Computed values

When a two-dimensional structure of PbSrPI (bilayer, parallel stacking, Pb over Sr) is calculated with DFT-LDA, the calculated band gap is 0.00 eV.